DFT results

## ZnSiN2 in P3m1
PBE+D3 results
volume: 10.6 Å³ per atom

## ordered Zr0.25Ti1.75N in No. 38, -3% uniaxial strain parallel to [001]
PET-MAD-S 1.6 (machine-learned potential) results
volume: 12.5 Å³ per atom

## MgGe2O5 in No. 63, 5 GPa
MACE-MPA-0 (machine-learned potential) results
volume: 10.7 Å³ per atom

## La2NiZn10 in No. 139
GGA-PBE results
volume: 18.8 Å³ per atom

## B2 CoAl in Pm-3m
GGA-PBEsol results
volume: 11.2 Å³ per atom

## Mg10TlCd in No. 5
r²SCAN results
volume: 22.2 Å³ per atom

## ordered Ga0.5Al0.5N in No. 123, +1.6% isotropic strain within the (001) plane
GGA-PBEsol results
volume: 9.0 Å³ per atom

## ordered Sn0.5Ge2.5N4 in No. 6, -1.2% isotropic strain within the (001) plane
GGA-PBEsol results
volume: 12.8 Å³ per atom